Computed values

Crystal & Space group & Case & expt. & Functional & Remark & Result \\
\hline
Mg4BrClI6 & Cm & - & - & LDA & - & reciprocal of the direction-averaged inverse hole effective mass 0.596 m_0; formation energy referenced to the Pm phases of Mg2BrI3 and Mg2ClI3 -0.016 meV atom⁻¹ \\
L12 FePt3 & - & +0.8% biaxial strain in the (001) plane & unstrained FePt3 (isoferroplatinum, Pm-3m): density = 18.42 g/cm³ (calculated from X-ray cell) & r²SCAN & not the ground state & ρ 17.99 g/cm3; ⟨d_NN⟩ 2.747 Å; minimum first-shell distance around Pt 2.747 Å; maximum distance from Pt to its first-shell neighbors 2.772 Å; (001) out-of-plane strain -1.017 % \\
Sr2BaCd & P4mm & - & - & MS1 & - & D(E) averaged from about 0.2 eV below to about 0.2 eV above E_F 1.012 states/eV per atom; Fermi velocity averaged over the Fermi surface 3.047 10⁵ m/s \\
HgCd3S2Te2 & P3m1 & - & - & HSE06 & - & calculated E_gap 0.51 eV \\
Tl2HSeBr & P2_1/m & - & - & GGA-PBEsol & - & ⟨ε_∞⟩ 7.831; directionally averaged long-wavelength refractive index 2.798 \\
BaIrPdO6 & P312 & -2.4% biaxial strain in the (0001) plane & - & GGA-PBEsol & - & DOS spin polarization near E_F 12.82 %; maximum spin magnetic moment on a single atom 1.060 Bohr magnetons; energy relative to the unstrained structure 9.716 meV atom⁻¹; mean in-plane normal stress in the tension-positive convention -4.579 GPa \\
Cu2ZnSiSSe3 & Cm & +1.6% biaxial strain in the (001) plane, other dimensions held & - & LDA & - & calculated E_gap 0.44 eV \\
PdPtAuCu2 & Cm & at 2.5 GPa & - & EAM (force field) & without LO-TO splitting & highest phonon wavenumber at q = 0 (without LO–TO splitting) 207 cm^-1 \\